First-principles data

[GGA-PBEsol] Pb2Bi2Te5 in Cm, (010) surface plane, 6.3 Å thick layer: specific surface energy = 0.16 J m⁻²
[GGA-PBEsol] B20 MnSi, (001) surface plane, 8.9 Å thick layer (remark: doubtful: it includes the strain energy of another functional's geometry): specific surface energy = 2.48 J m⁻²
[GGA-PBE] chalcopyrite CdSnAs2, (110) surface plane, 6.5 Å thick layer: specific surface energy = 0.47 J m⁻²
[revPBE] orthorhombic CoP, (001) surface plane, 10.9 Å thick layer (remark: doubtful: it includes the strain energy of another functional's geometry): specific surface energy = 1.23 J m⁻²